{"compound": "Y2TiAl", "space_group": "P3", "method": "r²SCAN", "density ρ [g/cc]": 4.32, "decomposition energy (negative if stable) [meV per atom]": 70, "cohesive energy of the solid [eV atom⁻¹]": 4.33, "DOS(E_F) [per eV per atom]": 0.95}
{"compound": "Bi2IrO5(O2)", "space_group": "P1", "method": "r²SCAN+rVV10", "density ρ [g/cc]": 9.53, "decomposition energy (negative if stable) [meV per atom]": 144, "cohesive energy of the solid [eV atom⁻¹]": 4.14, "DOS(E_F) [per eV per atom]": 0.23}
{"compound": "α-cobaltous sulfate", "method": "r²SCAN+U", "density ρ [g/cc]": 3.84, "measured": "density 3.87 g/cm³ (low-temperature orthorhombic, NiSO4 type, powder, 298 K)"}
{"compound": "Sr3La2As4", "space_group": "P2_1", "method": "r²SCAN", "density ρ [g/cc]": 5.13, "decomposition energy (negative if stable) [meV per atom]": 58, "cohesive energy of the solid [eV atom⁻¹]": 4.26}
{"compound": "Gd2O3", "space_group": "R-3c", "method": "r²SCAN", "density ρ [g/cc]": 7.87, "cohesive energy of the solid [eV atom⁻¹]": 6.99, "measured": "Gd2O3 (cubic, Ia-3): density 7.41 g/cm³"}
{"compound": "Mg2BeO3", "space_group": "Cmc21", "method": "r²SCAN", "density ρ [g/cc]": 3.35, "decomposition energy (negative if stable) [meV per atom]": 76, "cohesive energy of the solid [eV atom⁻¹]": 5.52}
{"compound": "NiB3", "space_group": "I4/mmm", "method": "r²SCAN", "density ρ [g/cc]": 5.20, "decomposition energy (negative if stable) [meV per atom]": 308, "cohesive energy of the solid [eV atom⁻¹]": 5.62, "DOS(E_F) [per eV per atom]": 0.26}
{"compound": "LiCo11O12", "space_group": "C2/m", "method": "r²SCAN+U", "density ρ [g/cc]": 6.17, "decomposition energy (negative if stable) [meV per atom]": 39}
{"compound": "ScSbSe2", "space_group": "P-1", "method": "r²SCAN+rVV10", "density ρ [g/cc]": 5.04, "decomposition energy (negative if stable) [meV per atom]": 45, "cohesive energy of the solid [eV atom⁻¹]": 4.35, "DOS(E_F) [per eV per atom]": 0.04}
{"compound": "CaPbO3 (calcium metaplumbate)", "space_group": "Pnma", "method": "r²SCAN", "density ρ [g/cc]": 7.17, "decomposition energy (negative if stable) [meV per atom]": 17, "cohesive energy of the solid [eV atom⁻¹]": 4.63}
{"compound": "Sc3TiPd4Sb4", "space_group": "P-43m", "method": "r²SCAN+rVV10", "density ρ [g/cc]": 7.31, "decomposition energy (negative if stable) [meV per atom]": 30, "cohesive energy of the solid [eV atom⁻¹]": 4.86, "DOS(E_F) [per eV per atom]": 0.38}
{"compound": "Mg2(CH2O2N)(BO3)", "space_group": "P2_1", "method": "r²SCAN+rVV10", "density ρ [g/cc]": 1.80, "decomposition energy (negative if stable) [meV per atom]": 78, "cohesive energy of the solid [eV atom⁻¹]": 5.37}